{"formula": "reaction Ir(MeCp)* + O* → Ir* + cyclo[C(CH3)(O)CHCHCHCH]* on Ir(111)", "xc": "rev-vdW-DF2", "remark": "the saddle is only one stage's, and another may be higher; a much lower path may exist; DFT didn't follow the whole path", "breaking Ir-C bond distance at the TS [Å]": 2.12, "C–O distance in the transition state, forming bond [Å]": 2.12, "imaginary frequency of the transition state (magnitude, rigid slab) [cm^-1]": 270, "Bader charge on the adsorbate in the transition state (net) [e]": -0.29, "change in forward activation energy on including zero-point energy [eV]": -0.08}